According to r2SCAN+rVV10, MnIn₂Se₂S₂ (R3m, rhombohedral) has a formation energy from the elements of -0.74 eV/atom.
According to DFT (r2SCAN), a disordered solid solution of CuB(S₀.₆₂₅Se₀.₃₇₅)₂ (I4̄2d, tetragonal) has a formation energy from the elements of -0.34 eV/atom.
At the DFT (r2SCAN) level, a disordered solid solution of Ti₀.₇₅Hf₀.₂₅O₂ (Pbca, orthorhombic) shows a formation energy from the elements of -3.42 eV/atom.
According to DFT (r2SCAN), a random alloy of Ti0.75Hf0.25CuSn (P63mc) has a formation energy from the elements of -0.25 eV/atom.